{"formula": "non-crystalline SiO2 with 4.1 surface OH groups per square nanometer", "case": "reaction O-H* + WCl5 → O-WCl4* + HCl at a full inhibitor layer of acetic acid (bound by AcOH + OH* → C2H3O2* + H2O; 3.4 per nm²), less one molecule per cell,, supercell area 1.45 nm², p_gas = 10 Pa", "xc": "transition-state theory on rev-vdW-DF2//r2SCAN+rVV10", "remark": "not checked against measurements; an unconfirmed saddle; one patch of a glass that a learned potential made; the slab has a lower form; with estimated vibrations", "Arrhenius activation energy of the reaction from the adsorbed state at 400 °C [eV]": 1.29, "log10(k/s⁻¹) from the adsorbed state at 400 °C": 3.6, "log10 of the reaction probability at 400 °C": -6.2}
{"formula": "W(110) (clean surface)", "case": "reaction HfCp(NMe2)3 → C11H22HfN3* + H* (by C-H scission; HfCp(NMe2)3 = (cyclopentadienyl)tris(dimethylamido)hafnium) at a full inhibitor layer of (dimethylamino)trimethylsilane (bound by SiMe3(NMe2) → SiC5H14N* + ½ H2; 2.0 per nm²), less one molecule per cell,, supercell area 1.48 nm², p_gas = 10 Pa", "xc": "transition-state theory on optB88-vdW//r2SCAN+rVV10", "remark": "not checked against measurements; an unconfirmed saddle; with estimated vibrations", "Arrhenius activation energy of the reaction from the adsorbed state at 250 °C [eV]": 0.92, "log10(k/s⁻¹) from the adsorbed state at 250 °C": 4.2, "base-10 logarithm of the reverse rate coefficient in s⁻¹ at 250 °C": 0.5, "log10 of the reaction probability at 250 °C": -0.9}